gaseous AsH2(OH), name: hydroxyarsine / CCSD(T)//ωB97X-D3(BJ) (remark: not checked against measurements; more diffuse functions might bind the anion more; the ion is at best metastable) / adiabatic electron affinity: -0.40 eV / anion vertical detachment energy: 0.17 eV
Fe atom inserted into amorphous SiO2, net charge +1, mean of the cells / HSE06 on r²SCAN geometries (remark: the same calculation in r2SCAN missed its lab check; a learned potential made the glass) / barrier to migrate 10 Å from its lowest site: 0.59 eV
a free-standing (11-20) film of 4 cation layers cut from α (corundum, R-3c) Al2O3, indexed on a 4.8 × 4.8 × 13.0 Å cell, bare / r²SCAN on r²SCAN+rVV10 geometries (remark: not checked against measurements) / surface energy (mean of both faces): 2.29 J/m² / energy relative to the bulk α (corundum, R-3c) phase: 634.0 meV per cation / magnitude of the difference between its faces' vacuum levels: 0.00 eV
copper (Cu) (#225), C-F pair (interstitial C and F on Cu's site), pair at 2.61 Å in a cell of 108 lattice sites, no bridging host atoms, 5 Cu in the first shell of C / r²SCAN (remark: not checked against measurements) / binding energy (positive if they attract): 0.071 eV
MoOCl4/anatase-TiO2(101), clean surface, coverage 0.86 per nm², reacted: split into MoOCl3 (on O and Ti) and Cl (on Ti), 1 Mo-Cl bond opened / rev-vdW-DF2//r²SCAN+rVV10 (remark: not checked against measurements; other products may be lower) / reactive adsorption energy from the gas (negative if exothermic): -1.33 eV
rutile TiO2 with 1 Sn for Ti in 8 formula units, (001) film at -2% biaxial strain, space group Immm, the ideal rutile cell's axes a ≤ b, single domain at 0 K and fixed strain / r²SCAN+rVV10 with PBEsol's Born charges and ε∞ (remark: this method missed its lab check; functionals give different space groups; undoped rutile TiO2 comes out much too soft) / permittivity between fields of ±1 MV/cm (normal to the film): 166 / polarization induced by 1 MV/cm (normal to the film): 14.58 μC/cm² / energy density stored at 1 MV/cm (normal to the film): 6.45 J/cm³
substrate-free film comprising 5 (111) cation planes of the cubic ZrO2 crystal (P-43m), at -3% biaxial strain, bare, held to its symmetry / r²SCAN+rVV10 (remark: not checked against measurements; keeps its phase only while its symmetry is held) / mean bond length of O bound to 3 cations (at the polarization's positive face): 2.19 Å / mean Bader charge of O bound to 3 cations (at the polarization's positive face): -1.35 e / mean bond length of O bound to 4 cations (at the polarization's positive face): 2.21 Å / mean Bader charge of O bound to 4 cations (at the polarization's positive face): -1.35 e
gas-phase electron-impact dissociative ionization e + SnHI → SnH⁺ + I + 2e / PBE0-D3(BJ)//ωB97X-D3(BJ) (remark: not checked against measurements) / thermochemical threshold energy at 0 K: 10.10 eV
the gas-phase reaction CHCCHCCHCHO → CHCCCCHCHO + H / CCSD(T)//PBE0-D3(BJ) (remark: not checked against measurements) / reaction enthalpy at 298 K: 340.9 kJ/mol
TS2 structure on the Sc–O cleavage pathway of Sc(OH)F(H2O)-OSc(OH)2(H2O) (a molecular model of Sc2O3) reacting with HF in water, 3 further explicit waters, etchant at 1 mol/L, a path on which the metal first binds the new group; at this point: Sc-O breaks / ωB97M-V/SMD//B3LYP-D4 / Sc-O Wiberg bond order (bond to the leaving group): 0.10 / intrinsic atomic orbital charge on the central Sc: 1.45 e / intrinsic atomic orbital charge on the leaving O: -0.88 e
alpha-GeSe (Pnma), interstitial Cu / HSE (remark: a lower state may be missing; this method missed its lab check) / highest stable charge: 1 e / lowest stable charge: -1 e
Si(100)-(2×1), with one H on each dimer atom, F atom (in F4S, which has no bond to the surface; bonded to S; F-S 1.68 Å; one of 2 alike) of reacted SF6 (split into F4S (with no bond to the surface) and 2 × F (on Si)), coverage 0.85 per nm² / PBEsol ΔSCF on r²SCAN+rVV10 geometries (remark: its lab check passed, but had no case like this; other products may be lower; less sure, as electrons probably drifted into a level that the hole pulls down) / core-level F 1s binding energy (from the vacuum level of the adsorbate-free surface, calibrated to one measured line): 690.48 eV